First-principles data

Calculations on atomic Si on the Rh(100) surface (1.7 Si atoms/nm², most stable site) with rev-vdW-DF2 (remark: this method missed its lab check on pure metals) yield an adsorption energy (Si taken from solid Si, negative if exothermic) of -2.00 eV. Calculations on an extra K atom in organosilicate glass (SiCOH) with CH2 as a quarter of its bridges (Fermi level at mid-gap) with r2SCAN meta-GGA (remark: not checked against measurements; the glass is a bond-switching model) yield an energetically favored charge state of 1 e. With PBEsol at r2SCAN's lattice, we obtain for interstitial H next to an As dopant on a Te site (H<sub>i</sub>–As<sub>Te</sub>) in cubic CdTe (charge 0, C3v symmetry) a H–As bond length at the defect (64-site supercell, single k-point) of 1.559 Å. With r2SCAN+rVV10//rev-vdW-DF2, we obtain for SiI3OC(CH3)(CHC(CH3)(O)) adsorbed on Si-terminated MnP-type RhSi(011) (axes b < a < c) (remark: the same calculation in rev-vdW-DF2 missed its lab check; a lower, chelated state may have been missed) an adsorbate binding energy (negative = attractive) of -2.78 eV and a formation energy w.r.t. CH<sub>4</sub>(g), H<sub>2</sub>O(g), SiH<sub>4</sub>(g), HI(g) and H<sub>2</sub>(g) of 0.71 eV. Calculations on CoSi<sub>2</sub> [#225] (fluorite-type structure, under a constant hydrostatic pressure of 8 GPa, in tension along [100], other stresses relaxed, stress and strain counted from the hydrostatic state) with r2SCAN meta-GGA (remark: run without spin, though a magnetic state lies lower at the highest stress) yield a bond length d of the most stretched Si–Si pair at a tensile strain of 0% of 2.624 Å, a bond length d of the most stretched Si–Si pair at a tensile strain of 1% of 2.650 Å, a bond length d of the most stretched Si–Si pair at a tensile strain of 2.5% of 2.689 Å, a bond length d of the most stretched Si–Si pair at a tensile strain of 5% of 2.755 Å, a bond length d of the most stretched Si–Si pair at a tensile strain of 7.5% of 2.820 Å and a bond length d of the most stretched Si–Si pair at a tensile strain of 10% of 2.886 Å. With B2GP-PLYP-D3(BJ)//ωB97X-D3(BJ), we obtain for the Ga(SiCl<sub>3</sub>)Cl + Cl⁻ channel of DEA to gaseous Ga(SiCl<sub>3</sub>)Cl<sub>2</sub> (remark: not checked against measurements) a thermochemical reaction threshold ΔE(0 K) of 0.67 eV. With r2SCAN+rVV10, we obtain for HCOOH(ads) on Si<sub>0.5</sub>Ge<sub>0.5</sub>(100)-(2×1)-Cl, with two Cl per dimer, one on each atom (coverage 0.82 per nm², intact) (remark: not checked against measurements; one random arrangement of the alloy) an electronic adsorption energy ΔE<sub>ads</sub>, exothermic negative of -0.46 eV. Calculations on the 18 Zn atoms in amorphous In-Ga-Zn-O (In:Ga:Zn = 1:2:1) (defect-free, quenched sample 2) with r2SCAN meta-GGA (remark: not checked against measurements; a learned potential made the glass) yield a standard deviation of per-atom Zn 1s binding-energy shifts in the initial-state approximation of 0.22 eV, a most negative deviation of the initial-state zinc 1s binding energy from its mean of -0.29 eV and a highest Zn 1s binding energy shift from the atoms' average in the initial-state approximation of 0.48 eV.